formula	symmetry	case	theory	remark	result
orthorhombic Zn2AlNO2 (100) surface	Cmc2_1	4.7-Å-thick slab	HSE06	-	theoretical band gap 3.44 eV
SC16 GaAs	-	Bi_Ga defect, 1-in-16 replacement	r2SCAN	-	cell length a 7.024 Å; average of the 4 shortest interatomic distances from the doping site 2.795 Å; volume change per atom 2.665 %
orthorhombic Zr5C4N (010) surface	Immm	9.3-Å-thick slab	LDA	-	theoretical band gap 0.00 eV
orthorhombic AuCu	Pmma	V_Au^0 defect, 32-atom supercell, Cu-rich conditions	HSE06	doubtful: it includes the strain energy of another functional's geometry	E_f 0.92 eV
cubic ScMnFe4	F-43m	-	MACE-MPA-0 (machine-learned potential)	-	formation energy -0.06 eV/atom
monoclinic BaAs3	C2/m	-	r2SCAN	-	electronic density of states near the Fermi level (within about 0.4 eV) 0.095 states/eV per atom
Sr2Au2Al	Fdd2	(100) surface, 10.8 Å film	HSE06	-	theoretical band gap 0.00 eV
monoclinic SrCa2Pt8Pd	C2/m	-	r2SCAN	-	electronic density of states near the Fermi level (within about 0.4 eV) 0.571 states/eV per atom
tetragonal Ra2LaMoO6	I4/mmm	-	r2SCAN	-	electronic density of states near the Fermi level (within about 0.4 eV) 0.424 states/eV per atom
monoclinic In4GaPSb4	Cm	In_Sb^0 defect (site 1 of 4), periodic cell with 30 atoms	r²SCAN-L	-	theoretical electronic gap between occupied and empty levels 0.000 eV
hexagonal La3TiAlS7	P6_3	Br_S defect (site 3 of 3), 1-in-14 replacement	HSE06	-	cell spin magnetic moment 5 Bohr magnetons; largest local magnetic moment (spin contribution) 1.625 Bohr magnetons
hexagonal La6RhTe2	P-62m	Br_Te defect, 25% Br substitution	LDA	-	electronic density of states near the Fermi level (within about 0.4 eV) 1.057 states/eV per atom
A15 V3Pd	Pm-3n	Mo substituting for V, 1 in 24	HSE06	-	electronic density of states near the Fermi level (within about 0.4 eV) 0.860 states/eV per atom
trigonal Cd2HgSSe2	P3m1	As_Se defect (next to 1 Cd and 3 Hg), 1-in-8 replacement	PBEsol	-	substitutional energy 1.29 eV
TiTa2NbC4	P4/mmm	neutral Ti-on-Ta antisite, 32-atom cell, from the pure elements	r2SCAN	-	E_f -0.69 eV
tetragonal TaPd6Bi	P4/mmm	V_Pd^0 defect (next to 8 Pd and 4 Ta), periodic cell with 32 atoms	vdW-DF3-opt1	-	electronic density of states near the Fermi level (within about 0.4 eV) 0.568 states/eV per atom
hexagonal TaW3N4	P-6m2	C_N defect (next to 3 Ta and 3 W), 1-in-16 replacement	r2SCAN	-	electronic density of states near the Fermi level (within about 0.4 eV) 0.414 states/eV per atom
tetragonal NdIrP (110) surface	I4_1md	4.3-Å-thick slab	PBEsol+SOC	-	surface formation energy 1.31 J/m²
cubic Cr6GaGe	Pm-3	-	r²SCAN+SOC	-	electronic density of states near the Fermi level (within about 0.4 eV) 0.693 states/eV per atom
hexagonal Na3Ba3AsSb2	P-62m	-	PBEsol	-	theoretical largest gap near E_F 0.627 eV; theoretical electronic gap between occupied and empty levels 0.627 eV
orthorhombic Ti5TaRu6	Immm	-	PBEsol	without LO-TO splitting	highest-frequency Γ mode without LO–TO splitting 323 cm⁻¹
orthorhombic Ba4GeP	Fddd	-	HSE06	-	electronic density of states near the Fermi level (within about 0.4 eV) 0.453 states/eV per atom
Sn2GeTeSe3	Cm	-	AM05	-	electronic density of states near the Fermi level (within about 0.4 eV) 0.353 states/eV per atom
Mn5Fe7Pd2Ni2	Pm	-	PBEsol	doubtful	cell length a 7.184 Å; length of lattice vector b 3.508 Å; unit-cell parameter c 8.123 Å
CoCuAl	P21/m	(100) surface, 3.8 Å film	HSE03	-	electronic density of states near the Fermi level (within about 0.2 eV) 0.433 states/eV per atom; spin polarization around the Fermi energy 2.21 %; largest local magnetic moment (spin contribution) 1.896 Bohr magnetons
tetragonal CaCo2P2 (100) surface	I4/mmm	5.7-Å-thick slab	PBEsol	-	electron work function 4.06 eV
tetragonal Al2BP2As	I-4m2	-	PBEsol	without LO-TO splitting	highest-frequency Γ mode without LO–TO splitting 629 cm⁻¹
monoclinic InGaAl2P2Sb2 (010) surface	Cm	6.2-Å-thick slab	PBEsol	-	electron affinity (EA) 4.51 eV
tetragonal Mg3Zr4	I4/mmm	-	PBEsol	-	cell volume per atom 22.3 Å³/atom
hexagonal Y5Ir3	P6_3/mcm	Ni_Ir defect, 1-in-12 replacement	r2SCAN	-	substitutional energy 1.50 eV
tetragonal Fr2MgH4	I4/mmm	V_H^0 defect (5-fold site), periodic cell with 63 atoms	r2SCAN	-	cell spin magnetic moment 1 Bohr magnetons; largest local magnetic moment (spin contribution) 0.026 Bohr magnetons
trigonal CdZn5SSe5	P3m1	In_Zn defect (site 1 of 5), 1-in-15 replacement	SOGGA	doubtful: the moment doesn't fit the electron count, so bands are partly filled on this k-mesh	cell spin magnetic moment 0.875 Bohr magnetons; largest local magnetic moment (spin contribution) 0.187 Bohr magnetons